First-principles data

Task: estimate the WC result for NbPd2Al (P4/mmm).
Answer: near-Fermi-level density of states (DOS, window half-width ≈ 0.2 eV) 0.598 states/eV per atom and avg. Fermi velocity v_F 4.690 10⁵ m/s

Task: estimate the GGA-PBEsol result for CoSi (C2/m) (in the unit cell of PtSi).
Answer: near-Fermi-level density of states (DOS, window half-width ≈ 0.2 eV) 0.815 states/eV per atom and avg. Fermi velocity v_F 3.475 10⁵ m/s

Q: What does HSE give for Y2LuGaN (P4/mmm) (in the unit cell of Y2ScGaN)?
A: The near-Fermi-level density of states (DOS, window half-width ≈ 0.2 eV) is 0.334 states/eV per atom.

Q: What does PBEsol+SOC give for CrAg8 (I4/mmm)?
A: The near-Fermi-level density of states (DOS, window half-width ≈ 0.2 eV) is 0.304 states/eV per atom, the maximum local spin moment is 3.754 μB and the largest absolute orbital contribution to an atom's magnetic moment is 0.025 μB.

Q: What does WC give for BaAu (P63/mmc)?
A: The near-Fermi-level density of states (DOS, window half-width ≈ 0.2 eV) is 0.632 states/eV per atom and the avg. Fermi velocity v_F is 4.890 10⁵ m/s.

Task: estimate the MS0 result for Ti3Mo (Immm) (in the unit cell of V3Mo).
Answer: near-Fermi-level density of states (DOS, window half-width ≈ 0.2 eV) 1.187 states/eV per atom and avg. Fermi velocity v_F 3.390 10⁵ m/s

Q: What does vdW-DF3-opt1 give for ε1-Cu3Ge (uniaxial [001] strain of -1.5%, laterally clamped)?
A: The near-Fermi-level density of states (DOS, window half-width ≈ 0.2 eV) is 0.267 states/eV per atom, the strain energy is 2.714 meV/atom and the σ_uniaxial (tensile > 0) is -3.071 GPa.

Q: What does r²SCAN+SOC give for Ni2CuGa (P4/mmm) (+4.5% shear strain between [110] and [001])?
A: The near-Fermi-level density of states (DOS, window half-width ≈ 0.2 eV) is 0.319 states/eV per atom, the strain energy is 9.164 meV/atom and the τ is 5.724 GPa.

Q: What does r²SCAN+D3(BJ) give for Sn3SSe3Te2 (P3m1) (on the lattice of Pt3SSe3Te2)?
A: The near-Fermi-level density of states (DOS, window half-width ≈ 0.2 eV) is 0.250 states/eV per atom.

Q: What does rVV10 give for TaNbCTe2 (C2/m)?
A: The near-Fermi-level density of states (DOS, window half-width ≈ 0.2 eV) is 0.267 states/eV per atom, the modulus of rigidity (Hill average) is 26.17 GPa, the polycrystalline Young's modulus (Hill) is 68.34 GPa and the isotropic Poisson ratio (VRH) is 0.306.

Task: estimate the GGA-PBEsol result for Mg2Y (Fd-3m) (remark: doubtful).
Answer: near-Fermi-level density of states (DOS, window half-width ≈ 0.2 eV) 1.115 states/eV per atom

Task: estimate the r²SCAN result for Ca2IrCuC (P4/mmm).
Answer: near-Fermi-level density of states (DOS, window half-width ≈ 0.2 eV) 0.327 states/eV per atom